La6In2Sb in P-62m by DFT (r2SCAN) -> heat of formation -0.66 eV/atom
Sr2Ag4Ga3Al in P-4m2 by DFT (r2SCAN) -> heat of formation -0.30 eV/atom
TiFeAl2 in F-43m by DFT (r2SCAN) -> heat of formation -0.30 eV/atom
CuMnP<sub>2</sub>Se<sub>6</sub> in C2, No. 5 by r2SCAN+rVV10 -> heat of formation -0.32 eV/atom
Rb2AgAuBr6 in I4/mmm by r2SCAN+rVV10 -> heat of formation -1.01 eV/atom
Ti<sub>2</sub>VRu in P4/mmm, No. 123 by DFT (r2SCAN) -> heat of formation -0.46 eV/atom
Bi<sub>4</sub>SbS<sub>7</sub> in Cm, No. 8 by r2SCAN+rVV10 -> heat of formation -0.34 eV/atom
Pb<sub>2</sub>HgS<sub>3</sub> in C2/m, No. 12 by r2SCAN+rVV10 -> heat of formation -0.48 eV/atom